Q: What does PET-OMat-S (machine-learned potential) give for Sn₅SSe₃Te (R3m)?
A: The elastic tensor component C44 is 14.82 GPa, the Poisson's ratio (Voigt–Reuss–Hill average) is 0.320, the longitudinal sound velocity v_l (polycrystalline) is 2.869 km/s, the polycrystalline transverse sound velocity is 1.476 km/s and the Debye temperature Θ_D from the average sound velocity is 161.4 K.

Q: What does DD-r2SCANH give for ZrSe₂I₂ (C2/m) ((001) biaxial strain, ε = +1%)?
A: The theoretical smallest direct gap is 2.405 eV.

Q: What does r2SCAN give for PtHgS₂ (P3m1)?
A: The hole conductivity effective mass (directional harmonic mean) is 0.462 m_0.

Q: What does PET-OMat-S (machine-learned potential) give for CdY₃N (Pmmm) (remark: without LO-TO splitting)?
A: The maximum zone-center phonon frequency (no LO-TO splitting) is 378 cm^-1.